compound & symmetry & case & method & remark & surface energy per unit area [J m-2] \\
\hline
MgTa2O4 & Pnnm & (010) surface & r2SCAN & - & 1.47 \\
Magnéli phase V$_{8}$O$_{15}$ & - & (001) facet & r2SCAN & - & 1.10 \\
TiIrGa5 & P4/mmm & (101) surface & r2SCAN & - & 0.98 \\
InO(OH) (indium oxyhydroxide) & Pmn2$_{1}$ & (110) facet & r2SCAN & - & 0.89 \\
Hg2CdZnTe4 & I-42m & (001) surface & r²SCAN+rVV10 & - & 0.26 \\
iron cobalt silicide FeCoSi$_{2}$ & P2$_{1}$ & (20-1) facet & r2SCAN & - & 2.37 \\
FeGe$_{16}$Si$_{6}$O$_{48}$P & P1 & (1-10) facet & r2SCAN & may be polar & 1.05 \\
LaBa$_{2}$SF$_{5}$ & P4/nmm & (100) facet & r2SCAN & - & 0.50 \\
LiMg2Pd & Fm-3m & (111) surface & r2SCAN & - & 0.95 \\
Ti$_{6}$Ru$_{7}$Al intermetallic & R-3 & (11-20) facet & r2SCAN & - & 2.94 \\
Y$_{4}$C$_{4}$Te & P-1 & (012) facet & r²SCAN+rVV10 & - & 1.05 \\
zirconium tungsten rhenium silicide Zr$_{5}$W$_{3}$Re$_{4}$Si$_{6}$ & Amm2 & (010) facet & r2SCAN & - & 2.65 \\